Crystal; Symmetry; System; Theory; Volume [Å³/atom]
ScTi2NbO7; Cmcm; -; GGA-PBEsol; 10
Zr2N2Te; P-3m1; -0.75% uniaxial strain along [11-20]; MACE-MPA-0 (machine-learned potential); 17
Zn3ScInSe6; R3; -; SevenNet-0 (machine-learned potential); 27
Ba2CuAuAs2; C2/m; -; GGA-PBEsol; 25